First-principles data

When rhodium diffusing interstitially in Ti [P63/mmc, #194] is calculated with r2SCAN meta-GGA (remark: this method missed its lab check), the highest saddle-point energy relative to the substitutional solute is 1.70 eV.